DFT results

Within r²SCAN+rVV10//rev-vdW-DF2, the reaction SiHOH* → OH* + SiH* on Ru(0001) (remark: the same calculation in rev-vdW-DF2 missed its lab check; a bond is so stretched that an adsorbate may be little more than its pieces; the barrier may be far too high, as the path may not begin at the reactant's lowest pose) is found to have a forward activation barrier from the adsorbed reactant of 1.48 eV.
the NiSi₂ film grown by thermal ALD from sequential Ni(CH₂CHCH₂)₂ and SiH₃N(CH₃)₂ exposures, in that order, on Si-terminated NiSi₂(111) (doses: 10 Pa for 2 s then 100 Pa for 10 s, with 5 s purges) was studied in a mean-field microkinetic model on r²SCAN+rVV10//rev-vdW-DF2 (worse than guessing on published processes) (remark: this model missed its lab check; growth from the precursor alone may be false; the model has no sink for the precursor's carbon, so any that stays limits growth; saturation is unsure, as dense layers rebuild the surface; self-limited growth, off the film's composition, with solid C favoured), where its net Ni growth per cycle at 100 °C equals 6.3 atoms/nm² and its net Si growth per cycle at 100 °C equals 3.5 atoms/nm².
Within r²SCAN+rVV10, zirconium-doped wurtzite AlN (6.25% of the cation sites) with 2.08% compensating cation vacancies ((0001) film, biaxial strain ε = +3%, one Al₄₄Zr₃N₄₈ quasirandom cell, no domain walls) is found to have an e33 (clamped-ion) of -0.24 C m⁻², an e33, ionic part of 3.00 C m⁻² and a clamped-ion C33 of 390 GPa.
monoclinic (P21/c) ZrO2 with Ti on 6.25% of the cation sites (stress-free, one quasi-random Zr30Ti2O64 cell) was studied in LDA (remark: not checked against measurements), where its energy relative to the polar orthorhombic Pca2_1 phase equals -43.2 meV per formula unit.
t-phase ZrO₂ (space group P42/nmc) with 6.25 cation% Ca and 6.25 cation% W (zero stress, one Zr₂₈Ca₂W₂O₆₄ special quasirandom structure (SQS)) was studied in r²SCAN+rVV10, where its mean Bader net atomic charge on calcium equals 1.60 e, its mean Bader net atomic charge on zirconium equals 2.69 e, its mean Bader net atomic charge on tungsten equals 3.12 e and its mean Bader net atomic charge on oxygen equals -1.33 e.
An O atom (in CH2O2; bonded to H and C) of reacted HCOOH (inserted into a surface Si-Si bond) on OH/H-terminated Si(100)-(2×1) (one of each per dimer, all OH on the same side of the dimer row) (surface coverage 0.85 nm⁻²) was studied in r²SCAN ΔSCF on r²SCAN+rVV10 geometries (remark: other products may be lower), where its O 1s BE (vs. E_vac of the adsorbate-free surface, one-point calibration to experiment) equals 537.46 eV.
Within RPBE//PBE0-D3(BJ), the gas-phase reaction Al(CH3CH(CH2)CH3)2(acac) → Al(CH3C(O)CHC(CH2)O)(CH3CH(CH2)CH3) + CH3CH(CH3)CH3 (acac: acetylacetonate) (remark: the same calculation in ωB97M-V missed its lab check on main-group barriers) is found to have an activation enthalpy ΔH‡ at 298 K, one step of 215.8 kJ mol⁻¹.
The reaction Si-O + HBr → Si-Br + H-O of one molecule with one Si-O bond in organosilicate glass (SiCOH) with two methyl groups to three Si (modelled as Si27C18O45H54) (at one 1.63 Å bond picked for a low transition state, with the attacked Si bonded to 3 O and 1 C, and the leaving O to 2 Si at an angle of 140° to the bond) was studied in transition-state theory on r²SCAN+rVV10 (remark: not checked against measurements; the glass is a bond-switching model; rough, as the saddle's unstable mode wasn't resolved; no tunnelling or back reaction), where its decadic logarithm of the kinetic prefactor in s⁻¹ with the zero-point vibrational term at 900 °C equals 11.2.
Within PBEsol, ZB AlN:Zn (Zn on 12.5% of cation sites, compensating V_N on 4.17% of N sites) (zero stress, one Al₄₂Zn₆N₄₆ special quasirandom structure (SQS)) (remark: not checked against measurements) is found to have a cell length a of 4.416 Å.
Within optB88-vdW//rev-vdW-DF2, SiH₃N(CH₃)₂* dissociation to N(CH₃)₂* + SiH₃* on NbSi₂(101̄2)-Si (remark: not checked against measurements) is found to have a surface reaction energy ΔE, each adsorbate in its own cell of -0.41 eV.
regular Hf-O bond near the a-HfO₂/a-InGaZn₄O₇ interface (1.7 Å into the amorphous HfO2 from interface 2, total charge 0, reaction: among the atoms of Hf-O + HF, a step that breaks In-F, Zn-F, Hf-O, Hf-O and O-H and forms Zn-O, O-H, Hf-F and Hf-F) was studied in HSE06 (remark: one path at one site in one model; not checked against measurements), where its ΔE = E_final − E_initial equals 1.02 eV.
the reaction BH3* → BH2* + H* on Ir(111) precovered with 7.8 F per nm² (1.03 nm² cell) was studied in optB88-vdW//rev-vdW-DF2 (remark: the same calculation in rev-vdW-DF2 missed its lab check on clean surfaces' barriers; no saddle was found on the path; the clean surface's value is doubtful), where its shift in the gas-referenced energy maximum of the proposed path relative to the clean surface equals 0.18 eV.